DFT results

With r²SCAN+U, we obtain for sodium manganese(III) oxide (I-42d, no. 122) an enthalpy of formation of -1.8 eV atom⁻¹.